formula, symmetry, method, enthalpy of formation [eV/atom]
N5 Nb3 Ta2, Amm2, PET-OMAD-S (machine-learned potential), -1.36